{"formula": "platinum silicide Pt6Si5", "sg": "P21/m", "xc": "r²SCAN", "D_calc [g/cm^3]": 12.94, "formation energy with respect to competing phases [meV/atom]": -2, "cohesive energy per atom [eV per atom]": 5.93, "electronic DOS g(EF) [per eV per atom]": 0.12, "observed": "density = 13.373 g/cm³ (X-ray)"}
{"formula": "Mn-Fe compound Mn7Fe", "sg": "Fm-3m", "case": "(331) facet", "xc": "r²SCAN", "surface energy [J m-2]": 1.90}
{"formula": "As3 Be2 P1 Sn2", "sg": "C2", "xc": "r²SCAN", "shear modulus μ [GPa]": 49, "Young's modulus of elasticity [GPa]": 119}
{"formula": "H1 S2 Sb1", "sg": "Pnma", "xc": "r2SCAN+rVV10", "bulk elastic modulus [GPa]": 23}